Computed values

| compound | space group | functional | result |
|---|---|---|---|
| Ba2CdZnO2Se2 | P3m1 | r²SCAN | minimum zinc–oxygen bond distance d_min 1.88 Å; minimum cadmium–oxygen bond distance d_min 2.13 Å; minimum barium–oxygen bond distance d_min 2.56 Å; minimum zinc–selenium bond distance d_min 2.59 Å; minimum cadmium–selenium bond distance d_min 2.67 Å |
| MnH2Br4 | P-1 | r²SCAN+U+rVV10 shifted to the HSE06 gap | threshold energy for direct absorption of 1 per micrometer 4.72 eV; calculated onset–gap separation (E_onset − E_gap) 0.49 eV; threshold energy for direct absorption of 10 per micrometer 5.46 eV; direct absorption coefficient at 589 nm 0.00 per μm; limiting efficiency of a 0.5-micrometre-thick solar cell based on the direct absorption spectrum 0.0 % |